Computed values

We ran PBEsol on tetragonal MgZr$_4$Rh$_5$ in P4/mmm, #123 (remark: without LO-TO splitting) and found that its highest-frequency Γ mode without LO–TO splitting is 318 cm^-1. When a neutral N monovacancy (next to 4 In) in orthorhombic ordered In$_{0.75}$Al$_{0.25}$N in Pmm2, #25 (32-atom cell, from the pure elements) is calculated with r2SCAN, the defect formation enthalpy ΔH$_f$ is 1.79 eV. When the tetragonal Pt$_2$Au(100) surface in I4/mmm, #139 (7.0 Å film) is calculated with PBEsol, the calculated band gap is 0.00 eV. We ran HSE06+D3(BJ) on an ultrathin sheet of monoclinic VSn$_3$S$_3$Se$_5$ in Pm, #6 (2 layers) and found that its total magnetic moment per atom is 0.08 Bohr magnetons per atom. We ran PBEsol on the trigonal Mo$_3$MnGa$_2$C$_2$(11$\bar{2}$0) surface in P3m1, #156 (7.5 Å film) and found that its work function is 4.14 eV. We ran r²SCAN+D3(BJ) on a P-on-Se substitution (site 1 of 4) in monoclinic yttrium fluoroselenide in P2$_1$/m, #11 (6.25% P) and found that its total spin moment per cell is 1 μB and its largest atomic spin magnetic moment is 0.557 μB. We ran PBEsol on the tetragonal TiMoCu(100) surface in P4/nmm, #129 (4.7 Å film) and found that its surface energy σ is 2.76 J/m^2. When the tetragonal Nb$_8$Au(101) surface in I4/mmm, #139 (6.4 Å film) is calculated with r2SCAN, the work function is 3.69 eV. When orthorhombic Rh$_4$Ni in Immm, #71 is calculated with PBEsol (remark: without LO-TO splitting), the highest-frequency Γ mode without LO–TO splitting is 233 cm^-1. When Cs substituting for Ba (12-fold site) in Ba3SrNb2O9 in P-3m1 (1 in 9) is calculated with DSH (remark: doubtful: the k-mesh, or the interpolation on it, may be too coarse), the calculated E$_{LUMO}$ − E$_{HOMO}$ is 0.464 eV. We ran r2SCAN on the (110) surface of Ti2Te in I4/mmm (12.3 Å film) and found that its work function is 3.57 eV. We ran r2SCAN on a neutral Cu monovacancy in cubic copper thiophosphate in P$\bar{4}$3m, #215 (32-atom cell) and found that its mean radial displacement of the defect's first coordination shell (positive outward) is -0.067 Å and its largest displacement of a host atom is 0.106 Å.